First-principles data

Compound	Symmetry	Functional	Result
orthorhombic Cu1 N1 Sr2	Cmcm	DFT (r2SCAN)	real dielectric function ε1(633 nm) 1.8; imaginary part of the dielectric function at 633 nm 12
BaRu2BP	I4mm	DFT (r2SCAN)	average imaginary part of the interband relative permittivity (800–2500 nm) 16
YAgNiF6	P-31c	r²SCAN+U	electron occupation of the 2p subshell per fluorine atom 5.6; occupied F 2p band center relative to the valence band maximum -4.09 eV
monoclinic Mg1 Mn2 O6 W1	P21/c	r²SCAN+U	mh* (8° from a) 4.1 m_e; mh* (8° from c*) 5.6 m_e; hole effective mass along the b axis 7.1 m_e